{"compound": "N_O + H near the interface of amorphous Al₂O₃ on amorphous InGaZnO₄", "system": "2.5 Å into the amorphous InGaZnO4 from interface 1", "method": "DFT (r2SCAN)", "remark": "one site in one model; includes a wider rearrangement of the stack; its depth differs with its charge; not checked against measurements", "H binding energy relative to interstitial H 4.7 Å into a-InGaZnO₄, positive if bound, EF at midgap of a-InGaZnO₄ [eV]": -0.10}